Simulation summary

KCaBe2(BO3)2F (0001) (space group P-31c, #163) (Be-terminated, with BO3 beneath, from the bulk band edges) was studied in hybrid DFT (HSE06), where its electron affinity χ equals 0.8 eV. Within hybrid DFT (HSE06), Ge3F8 (10-2) (space group P21/c, #14) (GeF-terminated, with F beneath, from the bulk band edges) is found to have an electron affinity χ of 2.2 eV. Ag3Ga2AlSe6 (103) (space group I-4, #82) (terminated by 3 Se, with 3 Ga beneath, from the bulk band edges) was studied in hybrid DFT (HSE06), where its electron affinity χ equals 4.5 eV. KHoW2O8 (22-1) (space group C2/c, #15) (O-terminated, with KWO beneath, from the bulk band edges) was studied in hybrid DFT (HSE06) (remark: 4f levels left out), where its electron affinity χ equals 2.8 eV.